r²SCAN with HSE06 band edges gives nitrogen on the oxygen site in Cu2La2O2TeS in P4mm (growth conditions giving the lowest defect formation energy) a midgap formation energy of 1.54 eV.

r²SCAN with HSE06 band edges predicts that nitrogen on the selenium site in ordered BeSe0.5S0.5 in I-42d (growth conditions giving the lowest defect formation energy) has a midgap formation energy of 1.12 eV.

r²SCAN with HSE06 band edges gives a vacancy on the fluorine sublattice in CdHF13As2 in P21/c (4e site at (0.35, 0.72, 0.16), most favorable growth conditions for the defect) (remark: From another starting structure this defect rearranged the whole cell, so a lower form exists, its energies are upper limits, and its levels may be wrong) a midgap formation energy of 0.56 eV.

r²SCAN+rVV10 with HSE06 band edges predicts that I on Se's site in HfSe3 in P21/m (site 2e at 0.74 0.25 0.45, in the growth that favours it most) has a midgap formation energy of 1.89 eV.

r²SCAN with HSE06 band edges predicts that a hydrogen interstitial defect in BiMg3N in Pm-3m (growth conditions giving the lowest defect formation energy) has a midgap formation energy of 1.43 eV.

r²SCAN with HSE06 band edges gives fluorine on the selenium site in ordered ZnSe0.5S0.5 in P-4m2 (growth conditions giving the lowest defect formation energy) a midgap formation energy of 0.92 eV.

r²SCAN+rVV10 with HSE06 band edges gives C on O's site in PtOF2 in Pca21 (in equilibrium with the phases into which the crystal would decompose) (remark: further charges may be stable) a midgap formation energy of 4.39 eV.

r²SCAN with HSE06 band edges gives a vacancy on the oxygen sublattice in Bi2Sr2O2Se3 in C2/m (growth conditions giving the lowest defect formation energy) (remark: further charges may be stable) a midgap formation energy of 1.43 eV.

r²SCAN+rVV10 with HSE06 band edges gives Co on Au's site in Au(SeO3)Cl in P-1 (site 2i at 0.0 0.58 0.19, in equilibrium with the phases into which the crystal would decompose) a midgap formation energy of 0.99 eV.

r²SCAN with HSE06 band edges gives Ba on K's site in K2Si2O5 in Cc (site 4a at 0 0.01 0, in the growth that favours it most) (remark: further charges may be stable) a midgap formation energy of -0.84 eV.

r²SCAN with HSE06 band edges predicts that silicon on the boron site in magnesium heptaboride in Imma (8h site at (0, 0.14, 0.38), under the most favorable growth conditions for the defect) (remark: further charges may be stable) has a midgap formation energy of 1.64 eV.

r²SCAN+rVV10 with HSE06 band edges predicts that N on Te's site in ZrGeTe4 in Cmc21 (site 4a at 0 0.22 0.42, in the growth that favours it most) has a midgap formation energy of 1.74 eV.

r²SCAN with HSE06 band edges predicts that interstitial hydrogen in calcium dihydrogen pyrophosphate in C2/c (growth conditions giving the lowest defect formation energy) has a midgap formation energy of 1.36 eV.

r²SCAN+rVV10 with HSE06 band edges gives nitrogen on the sulfur site in SnZrS3 in Pnma (growth environment most conducive to this defect, lattice site 4c (0.01, 0.25, 0.89)) a midgap formation energy of 0.88 eV.

r²SCAN with HSE06 band edges predicts that nitrogen on the sulfur site in calcium gallium sulfide in Fddd (32h site at (0.0, 0.34, 0.5), under the most favorable growth conditions for the defect) has a midgap formation energy of 1.89 eV.

r²SCAN+rVV10 with HSE06 band edges gives a vacancy on the zinc sublattice in Zn2CaSb2 in P-3m1 (growth conditions giving the lowest defect formation energy) a midgap formation energy of 0.15 eV.

r²SCAN+rVV10 with HSE06 band edges gives a cadmium-on-tellurium antisite in ordered Mg0.75Cd0.25Te in P-4m2 (2g (0, 0.5, 0.63), in the defect's most favourable growth limit) a midgap formation energy of 2.64 eV.

r²SCAN+rVV10 with HSE06 band edges predicts that a sulfur-on-selenium antisite in bulk Janus 2H-molybdenum sulfoselenide (growth conditions giving the lowest defect formation energy) has a midgap formation energy of -0.02 eV.

r²SCAN with HSE06 band edges gives boron on the silicon site in Al2Ca4Si2O11 in C2 (growth conditions giving the lowest defect formation energy) a midgap formation energy of -0.44 eV.

r²SCAN with HSE06 band edges gives germanium on the carbon site in 4H-carborundum in P63mc (2b position, (x, y, z) = (1/3, 2/3, 0.44), growth chemical potentials giving the defect its lowest E_form) (remark: further charges may be stable) a midgap formation energy of 4.23 eV.

r²SCAN with HSE06 band edges predicts that a vacancy on the scandium sublattice in ScSr2SbO6 in P21/c (growth conditions giving the lowest defect formation energy) (remark: further charges may be stable) has a midgap formation energy of 0.72 eV.

r²SCAN with HSE06 band edges predicts that fluorine on the oxygen site in CaFe2O4-type strontium yttrate (growth environment most conducive to this defect, lattice site 4c (0.49, 0.25, 0.28)) (remark: further charges may be stable) has a midgap formation energy of -1.04 eV.

r²SCAN with HSE06 band edges predicts that fluorine on the selenium site in HgCu2SiSe3S in Cm (2a site, fractional coordinates 0.64, 0, 0.21, growth limit where the defect forms most readily) has a midgap formation energy of 1.00 eV.

r²SCAN with HSE06 band edges gives Y vacancy in YInO3 in P63cm (site 4b at 1/3 2/3 0.04, in the growth that favours it most) a midgap formation energy of 5.84 eV.